With r2SCAN, we obtain for Mg3Rh4As [No. 139] a net moment of 0.00 μB/atom.
Calculations on V2O3 [No. 73] with r2SCAN+U (remark: the magnetic order is undecided) yield a net moment of 0.00 μB/atom.
Calculations on BeP2 [P21/c] with r2SCAN yield a net moment of 0.00 μB/atom.
With r2SCAN, we obtain for Rb4IrO4 [C2/m] a net moment of 0.00 μB/atom.
With HSE06, we obtain for HgGeN2 [No. 33] a net moment of 0.00 μB/atom.
Calculations on LiPdAg3 [No. 107] with r2SCAN+rVV10 yield a net moment of 0.00 μB/atom.
With r2SCAN, we obtain for BaBi2O6 [No. 162] a net moment of 0.00 μB/atom.
With r2SCAN, we obtain for Fe6AlGe [No. 123] a net moment of 1.38 μB/atom.
With HSE06+D3, we obtain for TiSeCl [No. 11] a net moment of 0.00 μB/atom.
With r2SCAN+rVV10, we obtain for AgCuAl2Te4 [I-4] a net moment of 0.00 μB/atom.
Calculations on TiNbC [No. 74] with r2SCAN yield a net moment of 0.00 μB/atom.
Calculations on Ca2Rh3In [No. 166] with r2SCAN yield a net moment of 0.00 μB/atom.
Calculations on CsMo2TcS3 [No. 11] with r2SCAN yield a net moment of 0.00 μB/atom.
With r2SCAN+U, we obtain for Ca3ZnFe12Ti16O48 [No. 1] (remark: the magnetic order is undecided) a net moment of 0.60 μB/atom.
Calculations on Sc2MgCu3 [No. 123] with r2SCAN yield a net moment of 0.00 μB/atom.
Calculations on BiSc6Te3 [P21/m] with r2SCAN yield a net moment of 0.00 μB/atom.
Calculations on OsGa3 [No. 136] with r2SCAN yield a net moment of 0.00 μB/atom.
Calculations on ordered Ge0.875Si0.125 [No. 215] with r2SCAN+rVV10 yield a net moment of 0.00 μB/atom.
With BEEF-vdW, we obtain for La3Ni2Cu3 [No. 63] a net moment of 0.00 μB/atom.
With r2SCAN+rVV10, we obtain for L-LiTa3O8 a net moment of 0.00 μB/atom.
With r2SCAN, we obtain for Ru3Rh5 [No. 25] a net moment of 0.00 μB/atom.
With r2SCAN, we obtain for Sc3AsN [Cmcm] a net moment of 0.00 μB/atom.
Calculations on GeNb2O6 [Pnma] with r2SCAN yield a net moment of 0.00 μB/atom.
With optB86b-vdW, we obtain for PdSeO3 [P21/m] a net moment of 0.00 μB/atom.